Simulation summary

Formula; Symmetry; Functional; Reflectance (450 nm) [%]; Reflectance (550 nm) [%]; Reflectance (633 nm) [%]; Reflectance (650 nm) [%]
orthorhombic Ga₆ZnMg₅; #71; r²SCAN; 79; 79; 78; 77